SiI4 adsorbed on the bare (0001) facet of Ru, coverage 0.99 per nm², reacted: split into Si (on Ru) and 4 × I (on Ru), 4 I-Si bonds opened by rev-vdW-DF2 -> shortest bond from adsorbate Si to surface Ru 2.32 Å